Calculated properties

Calculations on an extra Rh atom in phosphosilicate glass with one P to eight Si (Fermi level in the centre of the gap) with r2SCAN+rVV10 on r2SCAN geometries (remark: not checked against measurements; the glass is a bond-switching model) yield a lowest-energy charge state of 1 e.

Calculations on a Si vacancy near the interface of SiO2 on Si(001) (model 3) (4.9 Å into the Si from interface 1, at a site bonded to 4 Si, Fermi level at the VBM of Si, against Si) with HISS (remark: one site in one model; a nearby site is lower; a lower state of another sort isn't counted; not checked against measurements) yield a defect formation energy E_f for q = -1 of 5.07 eV.

With DLPNO-CCSD(T)/CBS//B3LYP-D4 plus ωB97M-V/SMD solvation with no outer waters, we obtain for aqueous ligand substitution ([Au(C2H3N3)(OH)] + C2H2N3⁻ = [Au(C2H2N3)2]⁻ + H2O) (ligand, in any protonation state: 1,2,4-triazole) (remark: the same calculation in ωB97M-V/SMD missed its lab check; the method's mean absolute error on like measurements is 9.5 log units) a lg K for complex formation at 25 °C of 15.4.

Calculations on 2H-WSe2 (P63/mmc) containing 2.0×10²¹ cm⁻³ substitutional Cl_Se defects (6.25% of Se sites) (bulk layered structure, periodically repeated neutral impurities, r2SCAN+rVV10 lattice of the pure host, spin-orbit coupling not included) with LAK on r2SCAN+rVV10 geometries (remark: not checked against measurements) yield an energy shift of the top of the valence band on doping, with the cores of the host atoms lined up of -0.084 eV, a fraction of spectral weight preserved at the valence band edge of 95 %, a VBM weight on Cl of 0.5 %, an exchange splitting of the valence band maximum (minority minus majority spin) of 0.119 eV, a shift of the conduction band minimum on doping, referenced to the host atomic cores of -0.087 eV and a band-unfolding weight of the CBM state of 75 %.

With PBEsol on rescaled r2SCAN geometries, we obtain for a free-standing 1.16 nm thick (100) film of trimolybdenum silicide (Mo3Si) in Pm-3n (9 atomic layers thick, Mo/Si-terminated on both sides, at 300 K, current parallel to the better-conducting in-plane <100> axis) (remark: not checked against measurements) a width-normalized ballistic conductance of 12.3 G₀/nm, a Sharvin conductance per unit cross section GSh/A of 0.823 ×10¹⁵ S/m², a Sharvin conductance per unit area relative to the bulk value of 1.02 and an electrical conductivity normalized to the bulk value for the same constant relaxation time of 0.838.

With LAK on r2SCAN geometries, we obtain for cubic SrTiO3 (Pm-3m) with La/(La+Sr) = 12.5% (2.1×10²¹ cm⁻³) (periodic neutral impurities, r2SCAN lattice of the undoped host, spin-orbit coupling neglected) (remark: not checked against measurements; forms that distort the whole host were lower) an electron Fermi energy referenced to the conduction band edge of 0.213 eV.

With ωB97M-V/SMD//B3LYP-D4, we obtain for the Si-H bond cleavage of cluster Si(GeH3)3-H (SiGe model) by HF2⁻(aq) with NH4⁺(aq) (3 additional explicit water molecules, 1 M preassociated etchant, associative pathway) (remark: this method missed its lab check) an activation free energy at 25 °C (largest rise from the reactants or any earlier minimum) of 88.7 kJ mol⁻¹ and a common logarithm of the transition-state theory (TST) rate per bond per second with 1 molar pre-associated etchant at 25 °C of -2.8.

Calculations on single Re atom on free-standing ML 1T-PtS2 with a top-bottom S vacancy pair at the shortest possible separation with r2SCAN+rVV10 (remark: this method missed its lab check; may not be converged; the empty opening is metastable) yield an ETS − E_free atom for penetration through the sheet of -4.46 eV and a transition-state energy for passing through the sheet, relative to bulk Re of 3.50 eV.

With r2SCAN with HSE06 band edges, we obtain for Ta in an interstitial position (Ta_i) in ordered AlSb0.125As0.875 in F-43m (ordered alloy, at the chemical-potential limit that minimizes the defect formation energy, μ_Ta = -0.38 eV referenced to the element) (remark: a lower state may be missing; not checked against measurements) a charge-state +2 formation energy (EF at the VB maximum) of 1.98 eV, a charge-state +1 formation energy (EF at the VB maximum) of 2.88 eV, a charge-state 0 formation energy (EF at the VB maximum) of 4.25 eV, a charge-state -1 formation energy (EF at the VB maximum) of 6.21 eV and a formation energy ΔEf with the Fermi level at the center of the bandgap of 3.64 eV.

Calculations on Ag in an interstitial position (Ag_i) in 4H-silicon carbide (4H polytype, charge 0, spin 1/2, about Cs symmetry, nucleus: Ag with 5 C at 2.00 to 2.44 Å and 5 Si at 2.15 to 2.46 Å, part of the defect, 2.15 Å from the atom with the most spin) with DD-PBE0 on HSE06 geometries (remark: this charge is never the stable one) yield a Voronoi spin population of the atom of 0.017 electrons.

With r2SCAN ΔSCF, we obtain for an In atom (with a share of the trapped electrons; neighbours O at 2.14, 2.31, 2.31 and 2.45 Å; nearest metal In at 2.91 Å; 4.28 Å from the defect) at interstitial H (charge -1; as a hydroxyl; nearest metals Ga at 2.7 Å, Ga at 2.7 Å, In at 2.8 Å, In at 2.8 Å and Ga at 3.2 Å) in amorphous In-Ga oxide (In:Ga = 3:1) (remark: not checked against measurements; a learned potential made the glass; metals trap two of the electrons, and in HSE06 such forms are almost never as stable as charge +1; includes a lasting rearrangement of the glass; without the cell's charged background, about 0.2 eV higher per unit of positive charge) an In 3d core-level binding energy shift relative to the In average in the defect-free film of -0.14 eV.

With transition-state theory on RPBE with r2SCAN+rVV10's prefactor, we obtain for a single Nb adatom at a triangular-microfacet step edge (B step) on the (111) face of Ir (remark: the same calculation in r2SCAN+rVV10 missed its lab check on barriers) a Γ_hop per path for step descent at 25 °C of 0.19 s⁻¹, a Γ_hop per path for step descent at 100 °C of 84 s⁻¹, a Γ_hop per path for step descent at 250 °C of 86000 s⁻¹ and a Γ_hop per path for step descent at 400 °C of 4e+06 s⁻¹.